First-principles data

a-InGaZnO4, Zn atom (bonded to 4 O; 3.62 Å from the defect) at interstitial H (charge -1; as a hydroxyl; nearest metals Ga at 2.2 Å, Zn at 2.3 Å, Ga at 2.7 Å, Ga at 2.7 Å and In at 3.0 Å) by LAK on r2SCAN geometries (remark: such values missed their lab check; a learned potential made the glass; metals trap two of the electrons, and in HSE06 such forms are almost never as stable as charge +1) -> electric quadrupole interaction constant C_Q(⁶⁷Zn) 16.3 MHz